crystal  space group  method  result
InRhRuTa  F-43m  r²SCAN  number of electrons in occupied 5d states per Ta atom 3.7; normalized first moment of the occupied Ta 5d projected density of states about EF -3.62 eV; number of electrons in occupied 4d states per Ru atom 7.4; normalized first moment of the occupied Ru 4d projected density of states about EF -2.96 eV; number of electrons in occupied 4d states per Rh atom 8.3; normalized first moment of the occupied Rh 4d projected density of states about EF -3.56 eV
Br6NaNpSn  P-31c  r2SCAN+U  number of electrons in occupied 4p states per Br atom 5.4; band center ε_4p − E_VBM of occupied Br states -2.58 eV
Cr2Ga4Hf  I4/mmm  r²SCAN  number of electrons in occupied 5d states per Hf atom 3.2; normalized first moment of the occupied Hf 5d projected density of states about EF -2.39 eV; number of electrons in occupied 3d states per Cr atom 5.0; normalized first moment of the occupied Cr 3d projected density of states about EF -2.65 eV; number of electrons in occupied 4s states per Ga atom 1.0; normalized first moment of the occupied Ga 4s projected density of states about EF -7.61 eV
K4CoIr3S8  R-3m  r²SCAN  number of electrons in occupied 3p states per S atom 4.7; band center ε_3p − E_VBM of occupied S states -3.64 eV
B4DyW  Pbam  r²SCAN  number of electrons in occupied 5d states per Dy atom 2.1; band center ε_5d − E_VBM of occupied Dy states -3.81 eV; number of electrons in occupied 5d states per W atom 4.7; band center ε_5d − E_VBM of occupied W states -3.32 eV; number of electrons in occupied 2p states per B atom 2.5; band center ε_2p − E_VBM of occupied B states -4.46 eV
Cu2F12Ra2V  P-1  r2SCAN+U  number of electrons in occupied 3d states per Cu atom 9.1; band center ε_3d − E_VBM of occupied Cu states -3.06 eV; number of electrons in occupied 3d states per V atom 2.7; band center ε_3d − E_VBM of occupied V states -4.06 eV; number of electrons in occupied 2p states per F atom 5.7; band center ε_2p − E_VBM of occupied F states -3.45 eV
NbPd15Sn4  P4/mmm  r²SCAN  number of electrons in occupied 5p states per Sn atom 2.4; normalized first moment of the occupied Sn 5p projected density of states about EF -4.52 eV
Ba3CaGa3  P63/mmc  r²SCAN  number of electrons in occupied 5p states per Ba atom 5.9; normalized first moment of the occupied Ba 5p projected density of states about EF -14.00 eV; number of electrons in occupied 4s states per Ga atom 1.4; normalized first moment of the occupied Ga 4s projected density of states about EF -5.68 eV; number of electrons in occupied 4p states per Ga atom 3.0; normalized first moment of the occupied Ga 4p projected density of states about EF -1.39 eV
Ac2Rb3S6Sc  C2/m  r2SCAN+rVV10  number of electrons in occupied 4p states per Rb atom 6.0; band center ε_4p − E_VBM of occupied Rb states -9.97 eV; number of electrons in occupied 3d states per Sc atom 1.5; number of electrons in occupied 6d states per Ac atom 1.8; number of electrons in occupied 5f states per Ac atom 0.5; band center ε_5f − E_VBM of occupied Ac states -2.13 eV
Ca2Ge4MnPd3  P-4m2  r²SCAN  number of electrons in occupied 4p states per Ge atom 3.2; normalized first moment of the occupied Ge 4p projected density of states about EF -3.03 eV
ErPt2Sn  P63/mmc  r²SCAN  number of electrons in occupied 5p states per Sn atom 2.8; normalized first moment of the occupied Sn 5p projected density of states about EF -3.72 eV
O8PdRbRu2  C2/m  r²SCAN  number of electrons in occupied 2p states per O atom 4.7; band center ε_2p − E_VBM of occupied O states -4.51 eV